[DFT-PBEsol] Fe3Co2Ga [C2/m] (remark: doubtful: the cell and its end members may not have kept one structure): alloy formation enthalpy from the C2/m parent compounds Co₅Ga and Fe₅Ga = -1.626 meV atom⁻¹